DFT results

When O₂ adsorbed on the Ni(111) surface is calculated with r2SCAN+rVV10//rev-vdW-DF2 (remark: the same calculation in rev-vdW-DF2 missed its lab check on binding energies), the G_ads (harmonic), 10 Pa, 200 °C is -0.62 eV, the G_ads (harmonic), 10 Pa, 300 °C is -0.38 eV and the G_ads (harmonic), 10 Pa, 400 °C is -0.13 eV. We ran ωB97M-V//r2SCAN+rVV10 on isopropoxodimethylaluminium adsorbed on a full inhibitor layer of (dimethylamino)trimethylsilane (bound by SiMe3(NMe2) + H* → SiC3H9* + C2H7N; 2.8 per nm²), less one molecule per cell, on amorphous SiO2 with 4.1 OH per nm² (1.45 nm² cell) (remark: not checked against measurements; one patch of a glass that a learned potential made; the slab has a lower form) and found that its E_ads of the molecule (negative = bound) is -1.15 eV. We ran transition-state theory on ωB97M-V//PBE0-D3(BJ) on the gas-phase reaction B(tBu)Cl2 → BHCl2 + Me2C=CH2 (remark: not checked against measurements) and found that its log10[k∞(200 °C)/s⁻¹] is -6.4, its log10[k∞(300 °C)/s⁻¹] is -3.1 and its log10[k∞(400 °C)/s⁻¹] is -0.8. When substitutional phosphorus on the aluminum site (PAl) in AlN (defect charge -2, P relaxes away from the ideal site) is calculated with HSE06, the P–N distance for the 2 nearest N atoms among the neighbors of P and of its initial site is 1.82 Å, the spring constant for stretching between phosphorus and each of the 2 closest nitrogen atoms adjacent to it or to its initial position is 10.5 eV/Å², the phosphorus–nitrogen separation (3rd closest N atom neighbouring P or its initial position) is 2.64 Å, the stretching constant k(P–N) for the 3rd nearest N among atoms neighboring P or its starting site is 1.6 eV/Å², the d(P–N) for the 4th closest N atom among the neighbours of P and of its initial site is 2.86 Å and the radial force constant for the 4th shortest P–N contact (counting N atoms neighbouring P or its unrelaxed site) is 2.4 eV/Å². We ran r2SCAN with HSE06 band edges on substitutional iron on the scandium site (FeSc) in monoclinic ScAl₇N₈ [Cm, #8] (ordered alloy) (remark: this method missed its lab check on levels) and found that its zero-phonon energy for hole capture at a centre of charge -1 is 3.92 eV, its relaxation energy for hole capture in charge state -1 is 0.60 eV, its mean phonon energy ħω for hole capture at q = -1 is 85 meV, its Huang–Rhys factor (lower bound) for hole capture in the -1 charge state is 7.0, its ΔEb (classical, nonradiative hole capture, q = -1) is 4.62 eV and its full width at half maximum of the emission band at room temperature for hole capture at charge -1 is 0.55 eV. When the aqueous equilibrium [Ru(H2O)6]³⁺ + C5H7O2⁻ ⇌ [Ru(C5H7O2)(H2O)4]²⁺ + 2 H2O (ligand, in any protonation state: acetylacetonate) is calculated with ωB97M-V/SMD//B3LYP-D4 with 12 explicit outer waters (remark: this method missed its lab check; the method's mean absolute error on like measurements is 1.8 log units), the base-10 logarithm of the binding constant K at 25 °C is 16.4 and the standard Gibbs free energy of reaction at 25 °C is -93.8 kJ/mol. When the reaction Ru(hfac)2(CO)2* + O* → Ru(CF3C(O)CC(CF3)O)(hfac)(CO)2* + OH* on Ru(0001) (hfac: hexafluoroacetylacetonate) is calculated with rev-vdW-DF2 (remark: this method missed its lab check), the Ea relative to separately adsorbed reactants is 2.32 eV. When the gas-phase dissociative ionization e⁻ + CH3CHF → CH3CH⁺ (rearranged) + F + 2 e⁻ (parent molecule: 1-fluoroethyl radical) is calculated with B2GP-PLYP-D3(BJ)//ωB97X-D3(BJ) (remark: not checked against measurements), the thermodynamic threshold (T = 0 K) is 12.42 eV.